DFT results

compound & case & theory & remark & result \\
\hline
amorphous Ga2O3 & O atom (bonded to 3 Ga; 2.72 Å from the defect) at interstitial H (charge +1; as a hydroxyl; nearest metals Ga at 2.5 Å, Ga at 2.6 Å, Ga at 2.6 Å, Ga at 3.2 Å and Ga at 3.3 Å) & HSE06 on r²SCAN geometries & such values missed their lab check; a learned potential made the glass & ¹⁷O QCC (C_Q) 4.87 MHz \\
CH$_3$CH$_2$C* dissociation to CH$_3$CHC* + H* on the NiSi(111) surface exposing both Ni and Si & - & rev-vdW-DF2 & - & C-H bond length in the transition state (breaking bond) 1.56 angstrom; magnitude of the imaginary vibrational wavenumber at the saddle point, slab kept rigid 820 cm-1; net charge on the adsorbate at the saddle point (Bader partitioning) -1.76 e; change in forward activation energy on including zero-point energy -0.14 eV \\
amorphous In-Ga-Zn-O (In:Ga:Zn = 2:3:1) & Zn atom (neighbours O at 1.96, 1.98, 2.11 and 2.15 Å; nearest metal Ga at 3.11 Å; 2.25 Å from the defect) at an O vacancy (charge +1; the missing O was bonded to 1 In, 1 Ga and 1 Zn; nearest metals In at 1.9 Å, Zn at 2.3 Å, Ga at 2.6 Å, In at 3.0 Å and In at 3.2 Å) & HSE06 on r²SCAN geometries & not checked against measurements; a learned potential made the glass; the isotropic part lacks core polarization; this form is never the stable one in HSE06 & isotropic ⁶⁷Zn hyperfine coupling constant 10.1 MHz; principal ⁶⁷Zn HFCC (smallest in magnitude) 8.9 MHz; ⁶⁷Zn HFC tensor principal value of intermediate magnitude 9.7 MHz; principal value of A(⁶⁷Zn) with the largest magnitude 11.9 MHz \\
β-Si$_3$N$_4$ & Li dopant on a Si site, best-case growth conditions for incorporation, μ_Li = -1.6 eV and μ_Si = -1.6 eV with the elemental standard states as zero & r²SCAN with HSE06 band edges & an unsure finite-size correction; not checked against measurements & defect formation energy of the -3 charge state for E$_F$ at the valence band edge 12.53 eV; E$_{form}$ (E$_F$ at midgap) 3.88 eV \\
adsorbate-free Cu(111) & C atom (bonded to 3 H and Si; one of 3 alike) of intact adsorbed SiMe3(NMe2), adsorption density 1.14 nm⁻² & r²SCAN on r²SCAN+rVV10 geometries & the hole is probably overscreened in this small cell & Q$_{Bader}$ of C (final state, incl. core-hole charge) -1.46 e; increase in the adsorbate's Bader electron population with the core hole (an overestimate of the charge transfer) 0.35 \\
third intermediate in the aqueous cleavage of the Si-O bond of SiF3-OAs(OH)2 (a cluster model of arsenic-doped oxide) by HF & 3 further explicit waters, etchant at 1 mol/L, associative path; at this point: adduct & B3LYP-D4/C-PCM & - & d(Si–O) for the bond to the leaving group 1.878 angstrom \\
amorphous In2O3 & O atom (bonded to 4 In; 3.85 Å from the defect) at interstitial H (charge -1; as a hydroxyl; nearest metals In at 2.5 Å, In at 2.5 Å, In at 2.6 Å, In at 2.8 Å and In at 2.8 Å) & r2SCAN meta-GGA & such values missed their lab check; a learned potential made the glass; it may ionize in a larger cell; metals trap two of the electrons, and in HSE06 such forms are almost never as stable as charge +1; includes a lasting rearrangement of the glass & ¹⁷O QCC (C_Q) 2.66 MHz; quadrupole asymmetry parameter η 0.79 \\
gas-phase dissociation HfCl3(StBu)⁻ → HfCl2(StBu) + Cl⁻ & - & ωB97M-V//ωB97X-D3(BJ) & not checked against measurements & dissociation energy at 0 K 2.83 eV \\
clean (111) surface of Cu$_2$O & reaction Cu* + AlCl3(g) → [1 Al in Cu's place, with 2 Cl adsorbed]* + CuCl(g) at a top Cu atom (originally bonded to 1 O), 1.24 nm² surface cell & r²SCAN+rVV10 & not checked against measurements; a state may be metastable & reaction energy of the conversion -1.00 eV \\
bare silicon (001) wafer surface, 2×1 reconstructed & reaction AsH3(g) → AsH2* + H* (dissociative adsorption; AsH2 goes to the Si atom and H to the C atom) at the two atoms of one dimer (bare Si and bare C), 2.36 nm² surface cell & transition-state theory on r²SCAN+rVV10 & this method missed its lab check on barriers & lg(k/s⁻¹), adsorbed state → TS, at 800 °C 9.9; lg(k/s⁻¹), adsorbed state → TS, at 1000 °C 10.4 \\
Mo(C$_6$H$_6$)$_2$ on O-precovered Mo(110) (half monolayer, threefold hollows, 2×1 periodicity) & associative (non-dissociative) adsorption at 0.89 nm⁻² & r²SCAN+rVV10 & at best metastable, as a reacted form is lower in r2SCAN+rVV10 & E$_{def}$(surface) 0.03 eV; molecular deformation energy on adsorption 0.02 eV; interaction energy of the deformed adsorbate and surface -1.35 eV; nonlocal dispersion contribution to the adsorption energy -0.63 eV \\
gaseous Ir(allyl)(CO)3 & name: (allyl)tricarbonyliridium & ωB97M-V//ωB97X-D3(BJ) & not checked against measurements & IP_vert 8.13 eV; adiabatic ionization potential 7.46 eV; adiabatic electron affinity (rearranged anion) 0.65 eV; vertical electron detachment energy of the rearranged anion 1.49 eV \\
zincblende InP & In vacancy, minimum-energy configuration at every charge state & r2SCAN meta-GGA & - & algebraically smallest eigenvalue of P$_{ij}$, the elastic dipole tensor, in the -2 charge state with E$_F$ at the valence-band edge (positive if the crystal expands) -10.5 eV; middle of the three eigenvalues of the elastic dipole P, charge state q = -2, Fermi level pinned at the VBM, P > 0 for expansion -6.0 eV; largest principal value of the elastic dipole tensor in charge state -2 with the Fermi level at the VBM (positive for lattice expansion) -6.0 eV \\
gas-phase dissociation Cu(hfac)(vtms) → Cu(hfac) + SiMe3(vinyl) & hfac: hexafluoroacetylacetonato, vtms: vinyltrimethylsilane & r²SCAN-D4//ωB97X-D3(BJ) & not checked against measurements & bond strength (BDE, 0 K) 2.26 eV \\
AlN (wurtzite), Li content 12.5% and Hf content 25% of cation sites & stress-free, Al$_{30}$Hf$_{12}$Li$_6$N$_{48}$ SQS supercell, one configuration, monodomain & r²SCAN+rVV10 & not checked against measurements & piezoelectric stress constant e33 3.32 C/m²; piezoelectric stress constant e31 -0.80 C/m²; piezoelectric stress constant e15 -0.19 C/m²; e31,f piezoelectric coefficient of a substrate-clamped film -3.33 C/m² \\
diamond cubic Si & Au interstitial, charge 0, spin 1/2, about Td symmetry, nucleus: Si with 4 Si at 2.35 to 2.36 Å, 9.74 Å from the atom with the most spin, mean of 12 alike & HSE06 hybrid DFT & this charge is never the stable one; probably depends on the cell's size; the isotropic part lacks core polarization & ²⁹Si principal hyperfine coupling constant (smallest in magnitude) -3.12 MHz; ²⁹Si hyperfine parameter A$_2$ (principal values ordered by magnitude) -3.29 MHz; ²⁹Si principal hyperfine coupling constant of largest magnitude -4.08 MHz \\
ZnO (P63mc) with Nb on 2.78% of the Zn sites (1.2×10²¹ cm⁻³) & periodic array of neutral dopants, at the undoped r2SCAN lattice, site symmetry m, no spin-orbit coupling & HSE06 on r²SCAN geometries & not checked against measurements; another form is close in energy, and other methods may prefer it & mean energy of the majority-spin Nb d level in the conduction band (above the valence band edge) 3.12 eV; bottom of the majority-spin Nb d level in the conduction band (above the valence band edge) 3.06 eV; top of the majority-spin Nb d level in the conduction band (above the valence band edge) 3.20 eV; filling of the majority-spin Nb d level in the conduction band 100 %; share on Nb of the majority-spin Nb d level in the conduction band 79 % \\
the reaction SiH3Cl* → SiH2Cl* + H* on Si-terminated tetragonal MoSi2(112) precovered with 16.9 Si per nm² & 1.24 nm² cell & optB88-vdW//rev-vdW-DF2 & the same calculation in rev-vdW-DF2 missed its lab check on clean surfaces' barriers; the layer has a lower arrangement that the search missed; the surface itself rearranges; counts from the reactant's rearranged layer & transition-state energy relative to the gas-phase reactant -0.09 eV; ΔE$_{TS}$ relative to the clean surface (gas-phase reference for both) -0.10 eV \\
a-InGaZnO$_4$ & In atom (bonded to 5 O; 3.31 Å from the defect) at interstitial H (charge +1; as a hydroxyl; nearest metals Ga at 2.5 Å, In at 2.7 Å, In at 2.8 Å, Ga at 3.1 Å and In at 3.1 Å) & r2SCAN meta-GGA & such values missed their lab check, which had only other elements; a learned potential made the glass & ¹¹⁵In NMR quadrupolar coupling parameter C_Q 114 MHz; quadrupole asymmetry parameter η 0.17 \\
gas-phase reaction ZrCp(NEt2)3 → ZrCp(NEt2)2 + NEt2 & - & a collision-limit estimate on ωB97M(2)//PBE0-D3(BJ) & not checked against measurements & log10 of the upper limit to the high-pressure-limit rate constant (s⁻¹) at 200 °C -16.8; log10 of the upper limit to the high-pressure-limit rate constant (s⁻¹) at 300 °C -10.2; log10 of the upper limit to the high-pressure-limit rate constant (s⁻¹) at 400 °C -5.6 \\
bare Ru(0001) vs. a-HfO$_2$ (6.7 OH/nm²) & initial uptake of (cyclopentadienyl)tris(dimethylamido)hafnium after the inhibitor C6H6 (100 Pa; a full layer wherever it stays), under 10 Pa of precursor & transition-state theory on optB88-vdW//r²SCAN+rVV10 (no better than guessing on published processes) & r2SCAN+rVV10 missed its lab check on sticking probabilities; first steps on ideal surfaces, not a film's selectivity; one patch of a glass that a learned potential made; this approach missed its lab check on selectivity; uptake on Ru(0001) is rough & orders of magnitude by which uptake on Ru(0001) is faster than on HfO$_2$ at 150 °C -16.1 \\
aqueous conversion of [Sb(OH)(H2O)4]²⁺ (distorted square pyramidal, singlet) to [Sb(OH)(H2O)5]²⁺ (pentagonal pyramidal, singlet) & any H2O consumed or released counted as liquid water & LC-ωPBE-D3(BJ)/SMD//B3LYP-D4 with no outer waters & not checked against measurements & Gibbs energy change under standard-state conditions at 25 °C 2.7 kJ/mol \\
elementary step *Al(CH$_3$CH(CH$_2$)CH$_3$)I → *Al(CH$_3$CH(CH$_2$)CH$_3$) + *I on the Al termination of Al$_3$Ta(110) & - & harmonic transition-state theory on optB88-vdW//rev-vdW-DF2 & the same calculation in rev-vdW-DF2 missed its lab check on barriers; no saddle was found on the path & base-10 logarithm of the forward reaction rate constant in s⁻¹ at 200 °C 9.6; base-10 logarithm of the forward reaction rate constant in s⁻¹ at 300 °C 10.4; base-10 logarithm of the forward reaction rate constant in s⁻¹ at 400 °C 10.9; log10 of the reverse reaction rate per site in s⁻¹ at unit coverages and 300 °C 13.0 \\
the gas-phase dissociative ionization e⁻ + SiF3(OiPr) → SiF2(OiPr)⁺ + F + 2 e⁻ & - & ωB97M-V//ωB97X-D3(BJ) & not checked against measurements & 0 K thermochemical threshold energy 14.51 eV \\